Computed values

We ran DFT-r2SCAN on Ca2In5Ga (I4/mmm) and found that its V<sub>zz</sub>(Ca) is 0.14 ×10²¹ V/m², its Ca quadrupolar asymmetry parameter η<sub>Q</sub> is 0.74, its abs(C<sub>Q</sub>) for Ca is 0.134 MHz, its position of the highest-frequency peak in the calcium NQR spectrum is 0.027 MHz, its V<sub>zz</sub>(Ga) is 4.09 ×10²¹ V/m² and its Ga quadrupolar asymmetry parameter η<sub>Q</sub> is 0.00.
We ran DFT-r2SCAN on Ba<sub>7</sub>Rh<sub>2</sub>Ag<sub>2</sub> (P-1, No. 2) and found that its V<sub>zz</sub>(Rh) is -2.96 ×10²¹ V/m², its Rh quadrupolar asymmetry parameter η<sub>Q</sub> is 0.47, its V<sub>zz</sub>(Ag) is -6.44 ×10²¹ V/m² and its Ag quadrupolar asymmetry parameter η<sub>Q</sub> is 0.98.
We ran DFT-r2SCAN on Rb<sub>2</sub>HgZnF<sub>6</sub> (Fm-3m, No. 225) and found that its V<sub>zz</sub>(Rb) is 0.00 ×10²¹ V/m², its V<sub>zz</sub>(Hg) is 0.00 ×10²¹ V/m², its V<sub>zz</sub>(Zn) is 0.00 ×10²¹ V/m², its V<sub>zz</sub>(F) is 10.6 ×10²¹ V/m² and its F quadrupolar asymmetry parameter η<sub>Q</sub> is 0.00.
When LaZnBi<sub>2</sub> (I4/mmm, No. 139) is calculated with r²SCAN+rVV10, the V<sub>zz</sub>(La) is 0.03 ×10²¹ V/m², the V<sub>zz</sub>(Zn) is -1.42 ×10²¹ V/m², the Zn quadrupolar asymmetry parameter η<sub>Q</sub> is 0.00, the abs(C<sub>Q</sub>) for Zn is 4.19 MHz and the position of the highest-frequency peak in the zinc NQR spectrum is 1.26 MHz.
When MnGaCr<sub>4</sub>S<sub>8</sub> (F-43m, No. 216) is calculated with DFT-r2SCAN, the V<sub>zz</sub>(Mn) is 0.00 ×10²¹ V/m², the V<sub>zz</sub>(Ga) is 0.00 ×10²¹ V/m², the V<sub>zz</sub>(Cr) is -0.78 ×10²¹ V/m², the Cr quadrupolar asymmetry parameter η<sub>Q</sub> is 0.00, the abs(C<sub>Q</sub>) for Cr is 2.83 MHz and the position of the highest-frequency peak in the chromium NQR spectrum is 1.41 MHz.
We ran r²SCAN+rVV10 on BaAgBr<sub>3</sub> (C2/m, No. 12) and found that its V<sub>zz</sub>(Ag) is -5.25 ×10²¹ V/m², its Ag quadrupolar asymmetry parameter η<sub>Q</sub> is 0.95, its V<sub>zz</sub>(Ba) is -5.82 ×10²¹ V/m², its Ba quadrupolar asymmetry parameter η<sub>Q</sub> is 0.58, its abs(C<sub>Q</sub>) for Ba is 33.2 MHz and its position of the highest-frequency peak in the barium NQR spectrum is 17.5 MHz.
When GaMo<sub>4</sub>Se<sub>8</sub> (Imm2, No. 44) is calculated with DFT-r2SCAN, the V<sub>zz</sub>(Ga) is 0.48 ×10²¹ V/m², the Ga quadrupolar asymmetry parameter η<sub>Q</sub> is 0.39, the abs(C<sub>Q</sub>) for Ga is 1.98 MHz and the position of the highest-frequency peak in the gallium NQR spectrum is 1.01 MHz.
We ran r²SCAN+U+rVV10 on K<sub>2</sub>TlTiBr<sub>6</sub> (P-1, No. 2) and found that its V<sub>zz</sub>(K) is 0.95 ×10²¹ V/m², its K quadrupolar asymmetry parameter η<sub>Q</sub> is 0.22, its abs(C<sub>Q</sub>) for K is 1.38 MHz, its position of the highest-frequency peak in the potassium NQR spectrum is 0.695 MHz, its V<sub>zz</sub>(Tl) is 5.79 ×10²¹ V/m² and its Tl quadrupolar asymmetry parameter η<sub>Q</sub> is 0.16.
When Li1 Na2 S4 U1 (P2/m, No. 10) is calculated with DFT-r2SCAN, the V<sub>zz</sub>(Li) is -0.023 ×10²¹ V/m², the Li quadrupolar asymmetry parameter η<sub>Q</sub> is 0.99, the abs(C<sub>Q</sub>) for Li is 0.023 MHz and the position of the highest-frequency peak in the lithium NQR spectrum is 0.013 MHz.
We ran DFT-r2SCAN on Zr<sub>2</sub>NiPtCu<sub>2</sub>In<sub>2</sub> (P-4m2, No. 115) and found that its V<sub>zz</sub>(Zr) is -2.13 ×10²¹ V/m², its Zr quadrupolar asymmetry parameter η<sub>Q</sub> is 0.64, its abs(C<sub>Q</sub>) for Zr is 9.07 MHz, its position of the highest-frequency peak in the zirconium NQR spectrum is 2.54 MHz, its V<sub>zz</sub>(Ni) is 0.24 ×10²¹ V/m² and its Ni quadrupolar asymmetry parameter η<sub>Q</sub> is 0.00.
We ran r²SCAN+U on CaLaCoFeO<sub>6</sub> (Pc, No. 7) and found that its V<sub>zz</sub>(Ca) is -1.94 ×10²¹ V/m², its Ca quadrupolar asymmetry parameter η<sub>Q</sub> is 0.48, its abs(C<sub>Q</sub>) for Ca is 1.91 MHz, its position of the highest-frequency peak in the calcium NQR spectrum is 0.401 MHz, its V<sub>zz</sub>(La) is -9.25 ×10²¹ V/m² and its La quadrupolar asymmetry parameter η<sub>Q</sub> is 0.54.
We ran r²SCAN+U on NaNi<sub>2</sub>AtO<sub>6</sub> (R3, No. 146) and found that its V<sub>zz</sub>(Na) is 0.70 ×10²¹ V/m², its Na quadrupolar asymmetry parameter η<sub>Q</sub> is 0.00, its abs(C<sub>Q</sub>) for Na is 1.76 MHz, its position of the highest-frequency peak in the sodium NQR spectrum is 0.882 MHz, its V<sub>zz</sub>(At) is -0.68 ×10²¹ V/m² and its At quadrupolar asymmetry parameter η<sub>Q</sub> is 0.00.
When Ru<sub>2</sub>HfSn (P4/mmm, No. 123) is calculated with DFT-r2SCAN, the V<sub>zz</sub>(Ru) is 2.84 ×10²¹ V/m², the Ru quadrupolar asymmetry parameter η<sub>Q</sub> is 0.88, the abs(C<sub>Q</sub>) for Ru is 31.6 MHz, the position of the highest-frequency peak in the ruthenium NQR spectrum is 8.51 MHz, the V<sub>zz</sub>(Hf) is -8.63 ×10²¹ V/m² and the Hf quadrupolar asymmetry parameter η<sub>Q</sub> is 0.00.
We ran r²SCAN+rVV10 on Tl<sub>3</sub>NpTi<sub>2</sub>Te<sub>6</sub> (C2/m, No. 12) and found that its V<sub>zz</sub>(Ti) is 6.14 ×10²¹ V/m², its Ti quadrupolar asymmetry parameter η<sub>Q</sub> is 0.03, its abs(C<sub>Q</sub>) for Ti is 36.7 MHz and its position of the highest-frequency peak in the titanium NQR spectrum is 7.86 MHz.
We ran DFT-r2SCAN on Zr<sub>5</sub>Si<sub>2</sub>Se<sub>2</sub> (Cmce, No. 64) and found that its V<sub>zz</sub>(Si) is 1.86 ×10²¹ V/m², its Si quadrupolar asymmetry parameter η<sub>Q</sub> is 0.48, its V<sub>zz</sub>(Se) is -4.90 ×10²¹ V/m² and its Se quadrupolar asymmetry parameter η<sub>Q</sub> is 0.62.
We ran DFT-r2SCAN on HfZrRh<sub>2</sub> (Cmcm, No. 63) and found that its V<sub>zz</sub>(Hf) is 7.06 ×10²¹ V/m², its Hf quadrupolar asymmetry parameter η<sub>Q</sub> is 0.28, its abs(C<sub>Q</sub>) for Hf is 575 MHz, its position of the highest-frequency peak in the hafnium NQR spectrum is 122 MHz, its V<sub>zz</sub>(Zr) is 1.92 ×10²¹ V/m² and its Zr quadrupolar asymmetry parameter η<sub>Q</sub> is 0.79.
When KNaLaTaO<sub>5</sub> (P4/nmm, No. 129) is calculated with DFT-r2SCAN, the V<sub>zz</sub>(K) is 1.67 ×10²¹ V/m², the K quadrupolar asymmetry parameter η<sub>Q</sub> is 0.00, the abs(C<sub>Q</sub>) for K is 2.43 MHz, the position of the highest-frequency peak in the potassium NQR spectrum is 1.22 MHz, the V<sub>zz</sub>(Na) is 0.61 ×10²¹ V/m² and the Na quadrupolar asymmetry parameter η<sub>Q</sub> is 0.00.
We ran DFT-r2SCAN on YNi5Si3 (Pnma) and found that its V<sub>zz</sub>(Y) is 2.54 ×10²¹ V/m² and its Y quadrupolar asymmetry parameter η<sub>Q</sub> is 0.22.
We ran DFT-r2SCAN on PdCu<sub>3</sub>Al<sub>2</sub> (Fddd, No. 70) and found that its V<sub>zz</sub>(Pd) is 4.39 ×10²¹ V/m², its Pd quadrupolar asymmetry parameter η<sub>Q</sub> is 0.34, its abs(C<sub>Q</sub>) for Pd is 70.0 MHz, its position of the highest-frequency peak in the palladium NQR spectrum is 20.6 MHz, its V<sub>zz</sub>(Al) is -0.40 ×10²¹ V/m² and its Al quadrupolar asymmetry parameter η<sub>Q</sub> is 0.99.
When Mg<sub>2</sub>Pd<sub>5</sub>GaSi<sub>2</sub> (P4/mbm, No. 127) is calculated with DFT-r2SCAN, the V<sub>zz</sub>(Mg) is -0.87 ×10²¹ V/m², the Mg quadrupolar asymmetry parameter η<sub>Q</sub> is 0.94, the abs(C<sub>Q</sub>) for Mg is 4.19 MHz, the position of the highest-frequency peak in the magnesium NQR spectrum is 1.12 MHz, the V<sub>zz</sub>(Ga) is -0.95 ×10²¹ V/m² and the Ga quadrupolar asymmetry parameter η<sub>Q</sub> is 0.00.
We ran DFT-r2SCAN on CaAg<sub>9</sub>Sn<sub>2</sub> (R-3m, No. 166) and found that its V<sub>zz</sub>(Ca) is 1.35 ×10²¹ V/m², its Ca quadrupolar asymmetry parameter η<sub>Q</sub> is 0.00, its abs(C<sub>Q</sub>) for Ca is 1.33 MHz, its position of the highest-frequency peak in the calcium NQR spectrum is 0.286 MHz, its V<sub>zz</sub>(Sn) is -3.86 ×10²¹ V/m² and its Sn quadrupolar asymmetry parameter η<sub>Q</sub> is 0.00.
When Y3Mg3Rh2Ir (P-62m) is calculated with DFT-r2SCAN, the V<sub>zz</sub>(Rh) is 6.17 ×10²¹ V/m² and the Rh quadrupolar asymmetry parameter η<sub>Q</sub> is 0.00.
When orthorhombic lanthanum cuprate is calculated with DFT-r2SCAN, the V<sub>zz</sub>(La) is -18.5 ×10²¹ V/m², the La quadrupolar asymmetry parameter η<sub>Q</sub> is 0.01, the abs(C<sub>Q</sub>) for La is 92.4 MHz, the position of the highest-frequency peak in the lanthanum NQR spectrum is 19.8 MHz, the V<sub>zz</sub>(Cu) is -9.45 ×10²¹ V/m² and the Cu quadrupolar asymmetry parameter η<sub>Q</sub> is 0.09.
When Ti<sub>2</sub>Fe (Cmcm, No. 63) is calculated with DFT-r2SCAN, the V<sub>zz</sub>(Fe) is -0.97 ×10²¹ V/m² and the Fe quadrupolar asymmetry parameter η<sub>Q</sub> is 0.69.
We ran DFT-r2SCAN on YCuS<sub>2</sub> (P-42<sub>1</sub>m, No. 113) and found that its V<sub>zz</sub>(S) is 5.46 ×10²¹ V/m², its S quadrupolar asymmetry parameter η<sub>Q</sub> is 0.54, its abs(C<sub>Q</sub>) for S is 9.17 MHz and its position of the highest-frequency peak in the sulfur NQR spectrum is 4.80 MHz.
We ran DFT-r2SCAN on Ba<sub>4</sub>IrAg (C2/c, No. 15) and found that its V<sub>zz</sub>(Ag) is 2.45 ×10²¹ V/m² and its Ag quadrupolar asymmetry parameter η<sub>Q</sub> is 0.27.
When CaY<sub>2</sub>CSb (P4/mmm, No. 123) is calculated with DFT-r2SCAN, the V<sub>zz</sub>(C) is 0.79 ×10²¹ V/m², the C quadrupolar asymmetry parameter η<sub>Q</sub> is 0.00, the V<sub>zz</sub>(Sb) is 4.62 ×10²¹ V/m², the Sb quadrupolar asymmetry parameter η<sub>Q</sub> is 0.00, the abs(C<sub>Q</sub>) for Sb is 60.6 MHz and the position of the highest-frequency peak in the antimony NQR spectrum is 18.2 MHz.
When CPO<sub>2</sub>NF<sub>2</sub> (I-4, No. 82) is calculated with r²SCAN+rVV10, the V<sub>zz</sub>(C) is -3.88 ×10²¹ V/m², the C quadrupolar asymmetry parameter η<sub>Q</sub> is 0.21, the V<sub>zz</sub>(P) is -7.11 ×10²¹ V/m², the P quadrupolar asymmetry parameter η<sub>Q</sub> is 0.54, the V<sub>zz</sub>(N) is 6.16 ×10²¹ V/m² and the N quadrupolar asymmetry parameter η<sub>Q</sub> is 0.31.
We ran DFT-r2SCAN on Mg<sub>2</sub>InIrO<sub>6</sub> (R3, No. 146) and found that its V<sub>zz</sub>(In) is 6.52 ×10²¹ V/m², its In quadrupolar asymmetry parameter η<sub>Q</sub> is 0.33, its abs(C<sub>Q</sub>) for In is 122 MHz and its position of the highest-frequency peak in the indium NQR spectrum is 20.1 MHz.
We ran DFT-r2SCAN on VFeRh<sub>2</sub> (I4/mmm, No. 139) and found that its V<sub>zz</sub>(Rh) is 5.51 ×10²¹ V/m² and its Rh quadrupolar asymmetry parameter η<sub>Q</sub> is 0.00.
We ran DFT-r2SCAN on KPdHfF<sub>7</sub> (Pnna, No. 52) and found that its V<sub>zz</sub>(K) is 1.74 ×10²¹ V/m², its K quadrupolar asymmetry parameter η<sub>Q</sub> is 0.08, its abs(C<sub>Q</sub>) for K is 2.54 MHz, its position of the highest-frequency peak in the potassium NQR spectrum is 1.27 MHz, its V<sub>zz</sub>(Hf) is 9.71 ×10²¹ V/m² and its Hf quadrupolar asymmetry parameter η<sub>Q</sub> is 0.96.
When Li3BN2 (P42/mnm) is calculated with DFT-r2SCAN, the V<sub>zz</sub>(B) is -3.58 ×10²¹ V/m², the B quadrupolar asymmetry parameter η<sub>Q</sub> is 0.04, the abs(C<sub>Q</sub>) for B is 3.52 MHz, the position of the highest-frequency peak in the boron NQR spectrum is 1.76 MHz, the V<sub>zz</sub>(N) is 0.86 ×10²¹ V/m² and the N quadrupolar asymmetry parameter η<sub>Q</sub> is 0.53.